With HSE, we obtain for Co substituting for Ge in thortveitite-type Sc2Ge2O7 (space group C2/m) (1 in 8) a lattice constant a of 6.509 Å, a lattice constant b of 8.748 Å, a lattice constant c of 4.937 Å, a mean distance from the doped site to its 4 nearest neighbours of 1.771 Å and a change in volume per atom of 0.156 %.